* amorphous InGaZnO4 of low density (5.53 g/cm³), O atom (bonded to 1 In, 1 Ga and 1 Zn; 3.42 Å from the defect) at an O vacancy (charge +2; the missing O was bonded to 2 In and 1 Ga; nearest metals In at 2.2 Å, Ga at 2.3 Å, In at 2.4 Å, In at 3.3 Å and Ga at 3.6 Å): r²SCAN (remark: not checked against measurements; a learned potential made the glass; without the cell's charged background, about 0.2 eV higher per unit of positive charge; with the core hole its sign may differ) initial-state chemical shift of the O 1s binding energy from its mean in the defect-free film 0.53 eV, defect-induced initial-state shift in the O 1s binding energy of the same atom 0.22 eV